Calculated properties

With r2SCAN meta-GGA, we obtain for C3HfNbTi (Imm2) a volume of 11.3 Å³ per atom.
Calculations on AgPbSc6 (P-6m2) with r2SCAN meta-GGA (remark: the magnetic order is undecided) yield a largest atomic moment of 0.37 μB, a magnetisation of 0.18 T, a size of the spin polarisation at Fermi level of 78 % and a lead of parallel spins over the best other order of 1 meV per magnetic atom.
Calculations on the (001) surface of RbPt2Ge2 (Fmmm) with r2SCAN meta-GGA yield a surface energy of 0.30 J/m².
With r2SCAN+rVV10, we obtain for Cd12GeHg5S12Se6 (P1) a density of 5.83 g/cm³, an energy above competing phases of 55 meV/atom and a cohesive energy of 2.69 eV/atom.
With HSE06 hybrid DFT, we obtain for AlBaLiTe3 (Cmcm) a theoretical band gap of 1.68 eV.
With r2SCAN+rVV10, we obtain for Ac2S2Te (P63/mmc) a volume of 33.5 Å³ per atom.
With HSE06 hybrid DFT, we obtain for BeKSb (P63/mmc) a formation energy of -0.32 eV per atom.
With TASK, we obtain for ZnSnF6 (R-3) a theoretical excess of the least direct gap over the band gap in TASK of 0.00 eV.